[ωB97M-V//r²SCAN+rVV10] α-AlF3(01-12) at its fivefold-coordinated site, reaction Al* + 3 F* + iPrOH(g) → Al vacancy + AlF2(OiPr)(g) + HF(g) at a top Al atom (originally bonded to 5 F), periodic surface cell, 1.92 nm² in area (remark: r2SCAN+rVV10 missed its lab check on which materials etch): overall reaction energy per atom removed = 5.91 eV